Simulation summary

crystal & case & functional & remark & initial-state oxygen 1s core-electron binding energy minus its mean value in the film without defects [eV] & initial-state O 1s core-level shift (CLS) from the same atom's binding energy in the pristine structure [eV] \\
\hline
amorphous InGaZnO$_4$ (a-InGaZnO$_4$) & O atom (bonded to 3 In and 1 Zn; 2.98 Å from the defect) at an O vacancy holding one H (charge -1; as H on metal; the missing O was bonded to 2 In and 2 Zn; nearest metals In at 2.0 Å, Zn at 2.0 Å, In at 2.5 Å, Zn at 2.8 Å and Ga at 3.6 Å) & DFT-r2SCAN & not checked against measurements; a learned potential made the glass; it may ionize in a larger cell; metals trap two of the electrons, and in HSE06 such forms are almost never as stable as charge +1; without the cell's charged background, about 0.2 eV higher per unit of positive charge; with the core hole its sign may differ & -0.12 & 0.36 \\